Simulation summary

Crystal; Symmetry; Functional; Surface energy [J m⁻²]
In2SbSe2(20-1) surface; C2/m; r²SCAN+rVV10; 0.47